Formula & Space group & Functional & Remark & Theoretical E$_{g}$ [eV] & lab value \\
\hline
CsLuS2 & R-3m & HSE06 & - & 3.01 & - \\
orthorhombic TiRhAu$_{2}$ & #59 & r²SCAN & - & 0.00 & - \\
orthorhombic CsKSnClF$_{3}$ & #62 & HSE06 & - & 3.58 & - \\
orthorhombic LiBeB$_{2}$ & #63 & r2SCAN+rVV10 & - & 0.00 & - \\
orthorhombic GeAs$_{2}$S & #31 & HSE06 & - & 0.95 & - \\
tetragonal CsPbBr$_{3}$ & #127 & HSE06 & - & 2.38 & - \\
tetragonal SmOI & #129 & HSE06 & 4f levels left out & 4.61 & - \\
NaGaAs & P4/nmm & r²SCAN & - & 0.00 & - \\
rhombohedral BaPbLuTaO$_{6}$ & #146 & r²SCAN & - & 4.12 & - \\
orthorhombic SnICl & #29 & G0W0 with spin-orbit coupling & - & 3.67 & - \\
orthorhombic InOI & #59 & HSE06 with spin-orbit coupling & - & 1.80 & - \\
orthorhombic TlTaWO$_{6}$ & #74 & HSE06 & - & 4.30 & - \\
monoclinic AgGaSiSe$_{4}$ & #7 & r²SCAN & - & 2.13 & AgGaSiSe4 (orthorhombic): band gap = 2.63 eV \\
AgLuS2 & R-3m & HSE06 & - & 3.07 & - \\
monoclinic Sr$_{3}$Sb$_{2}$O$_{2}$Te$_{4}$ & #12 & HSE06 & - & 1.73 & - \\
O-form P$_{2}$O$_{5}$ & - & HSE06 & - & 7.68 & P2O5 (amorphous): optical gap = 8.6 eV (UV absorption edge) \\